Calculated properties

With HSE, we obtain for Ge2Sn3C3 in Pm (+1.5% uniaxial strain along [100], other dimensions held) a calculated band gap of 0.0 eV. Calculations on NpFe2Si2 in I4/mmm (ε_biax = +1.5% in the (001) plane) with GGA-PBEsol yield a volume of 14 Å³/atom.